alpha-quartz SiO2 (P3221), Sn on Si's site next to a vacancy of Si, net spin 0 μB at charge 0 and 1 μB at charge -1; r2SCAN (remark: a lower electronic state was found; the same atoms are lower as another defect; such energies were too low in their lab check); E_em for electron capture at q = 0 (vertical, if radiative) 1.59 eV; vertical electron photoionization energy of the defect in charge state -1 6.36 eV; vertical photoluminescence energy for hole capture at charge -1 0.25 eV; E_abs for hole photoemission to the valence band from q = 0 (vertical) 5.02 eV
4H-SiC (P63mc), Mg on Si's site next to Si on C's site, on the quasi-cubic site of C and the quasi-cubic site of Si, net spin 2 μB at charge +2 and 1 μB at charge +1, in a metastable form at charge +1; DD-r²SCAN (remark: one charge is never the lowest (negative U); it has rearranged away from the named sites; such values missed their lab check); E_em for electron capture at q = +2 (vertical, if radiative) 0.95 eV; vertical electron photoionization energy of the defect in charge state +1 1.69 eV; vertical photoluminescence energy for hole capture at charge +1 1.81 eV; E_abs for hole photoemission to the valence band from q = +2 (vertical) 2.56 eV
bixbyite In2O3 (Ia-3), Mg on In's site next to a vacancy of In, on the In site with 6 O neighbours at a mean 2.18 Å and the In site with 6 O neighbours at a mean 2.19 Å, net spin 3 μB at charge +1 and 2 μB at charge 0; DD-r²SCAN (remark: the same atoms are lower as another defect; the host also self-traps holes; such values missed their lab check); vertical photoluminescence energy for hole capture at charge 0 0.35 eV; E_abs for hole photoemission to the valence band from q = +1 (vertical) 2.47 eV
monoclinic ZrO2 (P21/c), Nb on Zr's site, net spin 0 μB at charge +1 and 1 μB at charge 0; HSE06 (remark: such energies were too low in their lab check); E_em for electron capture at q = +1 (vertical, if radiative) 0.56 eV; vertical electron photoionization energy of the defect in charge state 0 2.37 eV